compound & case & theory & remark & mean change on doping in the bond vectors of cation layer 1 (counted from the face near the dopants) [Å] & mean change on doping in the bond vectors of cation layer 2 (counted from the face near the dopants) [Å] & mean change on doping in the bond vectors of cation layer 3 (counted from the face near the dopants) [Å] & mean change on doping in the bond vectors of cation layer 4 (counted from the face near the dopants) [Å] & mean change on doping in the bond vectors of cation layer 5 (counted from the face near the dopants) [Å] & mean change on doping in the bond vectors of cation layer 6 (counted from the face near the dopants) [Å] \\
\hline
slab model of the monoclinic HfO$_2$ (111) surface (P21/c, free-standing, 6 cation layers) & unpassivated, 1 Al on Hf sites plus 1 interstitial H per 49 Å² surface cell, dopants in the subsurface cation layer & r2SCAN+rVV10 & not checked against measurements & 0.11 & 0.55 & 0.14 & 0.06 & 0.03 & 0.02 \\